Task: estimate the r2SCAN result for YAu2Zn3 [P6/mmm].
Answer: Y 4d contribution to N(EF) in states per eV per Y atom 1.11, Au 5d contribution to N(EF) in states per eV per Au atom 0.072 and Zn 3d contribution to N(EF) in states per eV per Zn atom 0.007

Task: estimate the r2SCAN result for GdWB4 [Pbam].
Answer: Gd magnetic moment 6.96 Bohr magnetons

Task: estimate the r2SCAN result for Y3Ga3Al [C2/m].
Answer: volume 22.4 Å³ per atom

Task: estimate the r2SCAN result for Ta4Nb3Pd [P4/mmm].
Answer: Ta 5d contribution to N(EF) in states per eV per Ta atom 0.87, Nb 4d contribution to N(EF) in states per eV per Nb atom 0.88 and Pd 4d contribution to N(EF) in states per eV per Pd atom 0.29